At the r2SCAN level, an O atom (bonded to 1 Ga and 3 Zn; to 2 Ga and 3 Zn without the defect; 2.43 Å from the defect) at an O vacancy holding two H (charge 0; as two H on metals; the missing O was bonded to 2 Ga and 2 Zn; nearest metals Zn at 1.7 Å, Ga at 2.0 Å, Ga at 2.2 Å, Zn at 2.4 Å and Zn at 3.5 Å) in a-GaZnO (Ga:Zn = 2:1) (remark: not checked against measurements; a learned potential made the glass; with the core hole its sign may differ) shows an initial-state O 1s core-level binding energy shift relative to the O average in the defect-free film of 0.28 eV and an initial-state O 1s core-level shift (CLS) from the same atom's binding energy in the pristine structure of 0.13 eV. At the r2SCAN level, an O atom (bonded to 2 In and 1 Ga; 2.50 Å from the defect) at an O vacancy holding one H (charge -1; as H on metal; the missing O was bonded to 2 In and 1 Ga; nearest metals Ga at 1.9 Å, In at 2.1 Å, In at 2.3 Å, In at 3.2 Å and Ga at 3.3 Å) in a-InGaO (In:Ga = 2:1) (remark: not checked against measurements; a learned potential made the glass; metals trap two of the electrons, and in HSE06 such forms are almost never as stable as charge +1; without the cell's charged background, about 0.2 eV higher per unit of positive charge; with the core hole its sign may differ) shows an initial-state O 1s core-level binding energy shift relative to the O average in the defect-free film of -0.27 eV and an initial-state O 1s core-level shift (CLS) from the same atom's binding energy in the pristine structure of -0.36 eV. At the r2SCAN level, an O atom (bonded to 3 Ga; 1.90 Å from the defect) at an O vacancy holding one H (charge -1; as H on metal; the missing O was bonded to 1 In and 3 Ga; nearest metals Ga at 1.7 Å, Ga at 1.9 Å, Ga at 2.2 Å, In at 2.5 Å and Ga at 3.4 Å) in a-InGaO (In:Ga = 1:2) (remark: not checked against measurements; a learned potential made the glass; it may ionize in a larger cell; metals trap two of the electrons, and in HSE06 such forms are almost never as stable as charge +1; without the cell's charged background, about 0.2 eV higher per unit of positive charge; with the core hole its sign may differ) shows an initial-state O 1s core-level binding energy shift relative to the O average in the defect-free film of 0.34 eV and an initial-state O 1s core-level shift (CLS) from the same atom's binding energy in the pristine structure of 0.45 eV. According to r2SCAN, an O atom (bonded to 2 In and 1 Ga; 2.97 Å from the defect) at an O vacancy holding one H (charge -1; as H on metal; the missing O was bonded to 1 In and 2 Ga; nearest metals Ga at 1.7 Å, Ga at 1.8 Å, In at 2.4 Å, Zn at 2.8 Å and Zn at 3.2 Å) in amorphous form of InGaZnO₄ (remark: not checked against measurements; a learned potential made the glass; metals trap two of the electrons, and in HSE06 such forms are almost never as stable as charge +1; without the cell's charged background, about 0.2 eV higher per unit of positive charge; with the core hole its sign may differ) has an initial-state O 1s core-level binding energy shift relative to the O average in the defect-free film of -0.75 eV and an initial-state O 1s core-level shift (CLS) from the same atom's binding energy in the pristine structure of -0.17 eV. At the r2SCAN level, an O atom (bonded to 1 Ga and 3 Zn; 3.58 Å from the defect) at an O vacancy holding one H (charge +1; as H on metal; the missing O was bonded to 2 Ga and 1 Zn; nearest metals Ga at 1.8 Å, Zn at 2.0 Å, Ga at 2.8 Å, Ga at 3.5 Å and Ga at 3.6 Å) in amorphous Ga-Zn oxide (Ga:Zn = 1:1) (remark: not checked against measurements; a learned potential made the glass; without the cell's charged background, about 0.2 eV higher per unit of positive charge; with the core hole its sign may differ) shows an initial-state O 1s core-level binding energy shift relative to the O average in the defect-free film of 0.78 eV and an initial-state O 1s core-level shift (CLS) from the same atom's binding energy in the pristine structure of 0.18 eV. According to r2SCAN, an O atom (bonded to 3 Ga; 2.68 Å from the defect) at interstitial H (charge -1; as H on metal; nearest metals In at 1.8 Å, Ga at 1.9 Å, Ga at 2.3 Å, In at 2.6 Å and Ga at 3.7 Å) in non-crystalline In–Ga–Zn oxide with [In]:[Ga]:[Zn] = 3:2:1 (remark: not checked against measurements; a learned potential made the glass; usually not the lowest form at this charge; includes a lasting rearrangement of the glass; without the cell's charged background, about 0.2 eV higher per unit of positive charge; with the core hole its sign may differ) has an initial-state O 1s core-level binding energy shift relative to the O average in the defect-free film of 0.30 eV and an initial-state O 1s core-level shift (CLS) from the same atom's binding energy in the pristine structure of -0.12 eV. According to r2SCAN, an O atom (neighbours Ga at 1.86 Å (which has 5 O), Ga at 1.91 Å (5 O), Zn at 2.03 Å (4 O); 2.8 Å from the defect) at an O vacancy holding one H (charge +1; as H on metal; the missing O was bonded to 1 In, 1 Ga and 1 Zn; nearest metals In at 1.7 Å, Zn at 2.1 Å, Ga at 2.4 Å, In at 3.2 Å and In at 3.4 Å) in non-crystalline In–Ga–Zn oxide with [In]:[Ga]:[Zn] = 2:3:1 (remark: not checked against measurements; a learned potential made the glass; includes a lasting rearrangement of the glass; without the cell's charged background, about 0.2 eV higher per unit of positive charge; with the core hole its sign may differ) has an initial-state O 1s core-level binding energy shift relative to the O average in the defect-free film of 0.04 eV and an initial-state O 1s core-level shift (CLS) from the same atom's binding energy in the pristine structure of -0.62 eV. At the r2SCAN level, an O atom (bonded to 3 Ga; 2.91 Å from the defect) at an O vacancy (charge 0; the missing O was bonded to 3 Ga; nearest metals Ga at 1.6 Å, Ga at 1.7 Å, Ga at 1.8 Å, Ga at 3.2 Å and Ga at 3.4 Å) in amorphous form of Ga₂O₃ (remark: not checked against measurements; a learned potential made the glass; with the core hole its sign may differ) shows an initial-state O 1s core-level binding energy shift relative to the O average in the defect-free film of -0.40 eV and an initial-state O 1s core-level shift (CLS) from the same atom's binding energy in the pristine structure of 0.01 eV. At the r2SCAN level, an O atom (bonded to 3 Ga; 2.82 Å from the defect) at an O vacancy holding one H (charge -1; as H on metal; the missing O was bonded to 2 Ga and 1 Zn; nearest metals Ga at 1.6 Å, Zn at 2.0 Å, Ga at 2.9 Å, Zn at 3.0 Å and Zn at 3.3 Å) in a-GaZnO (Ga:Zn = 1:5) (remark: not checked against measurements; a learned potential made the glass; metals trap two of the electrons, and in HSE06 such forms are almost never as stable as charge +1; without the cell's charged background, about 0.2 eV higher per unit of positive charge; with the core hole its sign may differ) shows an initial-state O 1s core-level binding energy shift relative to the O average in the defect-free film of 0.46 eV and an initial-state O 1s core-level shift (CLS) from the same atom's binding energy in the pristine structure of 0.13 eV. At the r2SCAN level, an O atom (bonded to 2 In and 1 Ga; 3.00 Å from the defect) at an O vacancy (charge 0; the missing O was bonded to 3 In and 1 Zn; nearest metals In at 1.9 Å, In at 2.2 Å, Zn at 2.5 Å, In at 2.6 Å and Ga at 3.2 Å) in non-crystalline In–Ga–Zn oxide with [In]:[Ga]:[Zn] = 4:1:1 (remark: not checked against measurements; a learned potential made the glass; with the core hole its sign may differ) shows an initial-state O 1s core-level binding energy shift relative to the O average in the defect-free film of -0.32 eV and an initial-state O 1s core-level shift (CLS) from the same atom's binding energy in the pristine structure of -0.08 eV.